DFT (r2SCAN) predicts that Cd substituting for Mg (site 1 of 3) in SrMg6Ga2 [P4/mmm] (1 in 24) has a DOS within ~0.4 eV of EF of 0.364 states/eV per atom.
hybrid DFT (HSE06) gives In substituting for Mg in SrCa2MgAu4 [R-3m] (1 in 4) a DOS within ~0.4 eV of EF of 0.415 states/eV per atom.
hybrid DFT (HSE06) predicts that Al incorporated on the In sublattice in Sr₈MgIn₂ [No. 71] (1 of 6 replaced) has a DOS within ~0.4 eV of EF of 0.661 states/eV per atom.
DFT (r2SCAN) predicts that Ti₃Ta₃Ge₄ [No. 5] has a DOS within ~0.4 eV of EF of 0.357 states/eV per atom.
HLE17 predicts that La₂Pd₃AuGa₄ [No. 115] has a DOS within ~0.4 eV of EF of 1.217 states/eV per atom.
DFT (PBEsol) gives Ru₃Pt₂ [No. 139] a DOS within ~0.4 eV of EF of 1.074 states/eV per atom.
BEEF-vdW predicts that Sc incorporated on the Y sublattice in Y₂Pd₉Te [No. 123] (1 of 4 replaced) has a DOS within ~0.4 eV of EF of 0.490 states/eV per atom.
HSE06+D3(BJ) gives Nb₄SeS [No. 74] a DOS within ~0.4 eV of EF of 0.399 states/eV per atom and a mixing energy relative to Nb₂Se and Nb₂S in the P4/nmm structure of 10.81 meV atom⁻¹.